{"formula": "W_Zn-H complex near the a-Al2O3/a-InGaZn4O7 interface", "case": "depth in a-InGaZn4O7 = 6.9 Å, relative to interface 1", "xc": "TASK", "remark": "one site in one model; the glass itself may hold the carrier; not checked against measurements", "E(+5/+4) − EV, with EV of amorphous InGaZn4O7 [eV]": 1.68}
{"formula": "interstitial oxygen near the interface between amorphous HfO2 and the underlying amorphous InGaZn4O7", "case": "z = 2.4 Å into a-HfO2 (z = 0 at interface 1), bonding neighbors: q = +2, 3 Hf + 1 O, and q = -2, 4 Hf", "xc": "HISS", "remark": "one site in one model; the defect moves or rebonds away from this site; the same calculation in HSE06 missed its lab check", "E(+2/0) − EV, with EV of amorphous InGaZn4O7 [eV]": 1.69}